First-principles data

Compound & Functional & Spin dephasing time T$_{2}$* [µs] \\
\hline
NV⁻ center in diamond with Si at the cap and back sites under (0, 0, −1)% strain, with 1% ¹³C and 10% ²⁹Si & r²SCAN hyperfine tensors in a cluster-correlation expansion (single nuclei) & 1.19 \\